Calculations on monoclinic TaZrHfTe2Se4 [No. 8] with PET-OMat-S (machine-learned potential) (remark: doubtful: it includes the strain energy of another functional's geometry) yield an energy of mixing from HfZrTaTe6 and HfZrTaSe6 in the Cm structure of 6.453 meV/atom.